{"compound": "Al₅AsGaP₅", "space_group": "P1", "method": "HSE", "theoretical minimum direct band gap [eV]": 2.236, "directionally averaged hole effective mass (harmonic mean) [mₑ]": 0.312}
{"compound": "CO₆Si₂", "space_group": "C2", "system": "+1% (001) biaxial strain", "method": "HSE", "theoretical minimum direct band gap [eV]": 8.256}